First-principles data

Formula  Space group  Case  Theory  Remark  Result
Zr$_6$NbMoC$_8$  C2/m, No. 12  neutral Zr vacancy (VZr) (site 2 of 3), 48 atoms/cell  HSE06  -  mean density of states in a window of roughly ±0.4 eV centred on E$_F$ 0.226 states/eV per atom
AgSn2TeSe3  R-3m  neutral Ar interstitial, 28-atom cell  PBEsol  doubtful: a reported test of magnetic order or of stability may not show what is said of it  mean density of states in a window of roughly ±0.4 eV centred on E$_F$ 0.289 states/eV per atom
PtSeTe  P-3m1  -  r2SCAN+D3(BJ)  -  mean density of states in a window of roughly ±0.4 eV centred on E$_F$ 0.325 states/eV per atom
CaNi$_4$B  P6/mmm, No. 191  -  MS-PBEl  -  mean density of states in a window of roughly ±0.4 eV centred on E$_F$ 0.943 states/eV per atom
Hf$_6$O  C2/m, No. 12  O-site P (PO), site fraction 1/4  PBEsol  -  mean density of states in a window of roughly ±0.4 eV centred on E$_F$ 0.687 states/eV per atom
TiCuAl  Amm2, No. 38  Cu-site Ag (AgCu) (site 2 of 3), site fraction 1/12  r2SCAN+rVV10  -  mean density of states in a window of roughly ±0.4 eV centred on E$_F$ 0.514 states/eV per atom; near-E$_F$ spin polarization -2.69 %; net spin magnetization integrated over the cell 15.88 μB; maximum site-projected spin moment 1.203 μB
Ca$_2$AgAuPb$_4$  P-4m2, No. 115  -  PBEsol  -  mean density of states in a window of roughly ±0.4 eV centred on E$_F$ 0.462 states/eV per atom; excess enthalpy over a mechanical mixture of P4/nmm CaAgPb$_2$ and P4/nmm CaAuPb$_2$ -2.857 meV/atom
RhPtGe  F-43m  neutral Pt-on-Rh antisite, 24-atom cell  r2SCAN+rVV10+SOC  -  mean density of states in a window of roughly ±0.4 eV centred on E$_F$ 0.305 states/eV per atom
Zr2VCN2  P3m1  neutral N vacancy (next to 6 Zr), 24-atom cell  r2SCAN  doubtful: the cells may be in different spin or electronic states, so their differences needn't come from the stated change  mean density of states in a window of roughly ±0.4 eV centred on E$_F$ 0.369 states/eV per atom
WPt$_2$Ni$_2$  C2/m, No. 12  neutral H interstitial defect ($\mathrm{H_{i}}$), 30 atoms/cell  r2SCAN+rVV10  -  mean density of states in a window of roughly ±0.4 eV centred on E$_F$ 0.737 states/eV per atom
In$_5$AlAs$_6$  P-1, No. 2  neutral Al self-interstitial ($\mathrm{Al_{i}}$), 36 atoms/cell  HISS  -  mean density of states in a window of roughly ±0.4 eV centred on E$_F$ 0.305 states/eV per atom
TaCoNiAl  F-43m, No. 216  -  r2SCAN  -  mean density of states in a window of roughly ±0.4 eV centred on E$_F$ 0.844 states/eV per atom
VNi  P4/nmm, No. 129  neutral Ni vacancy ($\mathrm{Vac_{Ni}}$), 32 atoms/cell  HSE06  -  mean density of states in a window of roughly ±0.4 eV centred on E$_F$ 0.589 states/eV per atom
FeRhCo2N  P2/m  O substituting for N, 1 in 6  PBEsol  -  mean density of states in a window of roughly ±0.4 eV centred on E$_F$ 1.045 states/eV per atom; near-E$_F$ spin polarization -33.96 %; net spin magnetization integrated over the cell 39.05 μB; maximum site-projected spin moment 2.477 μB
Ir$_3$ZnGa$_2$  P4/mmm, No. 123  Zn-site Ni (NiZn), site fraction 1/4  r2SCAN  -  mean density of states in a window of roughly ±0.4 eV centred on E$_F$ 0.253 states/eV per atom; near-E$_F$ spin polarization -19.32 %; net spin magnetization integrated over the cell 1.615 μB; maximum site-projected spin moment 1.050 μB
NbW$_3$  P4$_2$/mmc, No. 131  -  PBEsol  -  mean density of states in a window of roughly ±0.4 eV centred on E$_F$ 0.659 states/eV per atom